First-principles data

formula; symmetry; system; method; remark; result; measured
Heusler-type Mn₃Si; -; -0.5% uniaxial strain along [111]; rSCAN; -; "density of states within about 0.2 eV of the Fermi level 0.479 states/eV per atom; mean Fermi velocity 2.788 10⁵ m/s; spin polarisation near the Fermi level -71.36 %; largest spin moment on one atom 1.722 μB"; unstrained Mn3Si (DO3, Fm-3m): ordered moment 1.7 μB (for Mn, B site, neutron diffraction)
monoclinic cobalt nickel silicide (CoNiSi₂); P2₁, No. 4; -; rSCAN; -; density of states within about 0.2 eV of the Fermi level 0.389 states/eV per atom; -
monoclinic niobium zinc iodide (NbZnI₄); C2/m, No. 12; -; rev-vdW-DF2; -; density of states within about 0.2 eV of the Fermi level 0.719 states/eV per atom; -
orthorhombic erbium iron carbide (ErFeC₂); Amm2, No. 38; -; SOGGA11; -; "density of states within about 0.2 eV of the Fermi level 2.105 states/eV per atom; mean Fermi velocity 0.618 10⁵ m/s; spin polarisation near the Fermi level -75.86 %; largest spin moment on one atom 2.597 μB"; -
monoclinic NbTe2; C2/m; +4.5% biaxial strain in the (010) plane; HSE06; -; density of states within about 0.2 eV of the Fermi level 0.310 states/eV per atom; -
YAlC; Cmcm; -; r²SCAN+SOC; -; density of states within about 0.2 eV of the Fermi level 0.125 states/eV per atom; -
HfV2N; P4/nmm; -; PBEsol; -; density of states within about 0.2 eV of the Fermi level 0.797 states/eV per atom; -
orthorhombic Lu₄AsTe₃; Cmmm, No. 65; -; r2SCAN; -; density of states within about 0.2 eV of the Fermi level 0.380 states/eV per atom; -
tetragonal NiCu₆Zn intermetallic; P4/mmm, No. 123; -0.75% biaxial strain in the (001) plane; r2SCAN; -; "density of states within about 0.2 eV of the Fermi level 0.346 states/eV per atom; energy relative to the unstrained cell 0.604 meV/atom; mean in-plane stress, positive in tension -1.012 GPa"; -
tetragonal HfFeNi₆ intermetallic; P4/mmm, No. 123; +2% uniaxial strain along [001]; r2SCAN; -; "density of states within about 0.2 eV of the Fermi level 0.533 states/eV per atom; spin polarisation near the Fermi level -65.37 %; largest spin moment on one atom 3.279 μB"; -
PtTa2S4Se2; C2/m; at 6 GPa; LDA; -; density of states within about 0.2 eV of the Fermi level 0.158 states/eV per atom; -
trigonal calcium yttrium palladium arsenide (CaYPd₂As₂); P3̄m1, No. 164; -; PBEsol+SOC; -; density of states within about 0.2 eV of the Fermi level 0.378 states/eV per atom; -
cubic UAuCu₄ intermetallic; F4̄3m, No. 216; -; PBEsol+SOC; "not the ground state; doubtful"; density of states within about 0.2 eV of the Fermi level 1.607 states/eV per atom; -
monoclinic Ti₆CSe₂; C2/m, No. 12; -2.4% biaxial strain in the (001) plane; rMS-RPBEl; -; density of states within about 0.2 eV of the Fermi level 0.618 states/eV per atom; -
tetragonal molybdenum iron boride (Mo₂FeB₂); P4/mbm, No. 127; +2.4% biaxial strain in the (110) plane, other dimensions held; mBEEF; -; "density of states within about 0.2 eV of the Fermi level 0.473 states/eV per atom; spin polarisation near the Fermi level 12.09 %; largest spin moment on one atom 2.192 μB"; -
tetragonal CrFe₂Rh intermetallic; I4̄m2, No. 119; -; PBEsol; doubtful; "density of states within about 0.2 eV of the Fermi level 0.988 states/eV per atom; mean Fermi velocity 2.897 10⁵ m/s; spin polarisation near the Fermi level -32.81 %; largest spin moment on one atom 2.300 μB"; -